Simulation summary

| Compound | Case | Method | Remark | ε(0/-1) − E_VBM, a-InGaZn₄O₇ [eV] |
|---|---|---|---|---|
| near-interfacial O_i defect in an a-HfO₂/a-InGaZn₄O₇ stack | within amorphous HfO₂, 0.1 Å off interface 2, attached to 1 O in charge state q = +2, to 2 Hf and 1 In in charge state q = -2 | r2SCAN | one site in one model; a metastable level in HSE06; the defect moves or rebonds away from this site; its depth differs with its charge; the same calculation in HSE06 missed its lab check | 1.29 |